Calculated properties

1. ZrWO4 in Pc: r²SCAN mean atomic volume 11.1 Å³ per atom
2. LiZn2AlO4 in I-42m: r²SCAN+D4 formation energy per atom -2.35 eV per atom
3. Sc2SbTe in P-6m2: r²SCAN ab-plane ρ × λ 27.45 10⁻¹⁶ Ω m², ρ_0λ along c 16.39 10⁻¹⁶ Ω m²
4. Ga2BAs3 in P3m1: r²SCAN (remark: without LO-TO splitting) highest-frequency Γ mode without LO–TO splitting 641 cm-1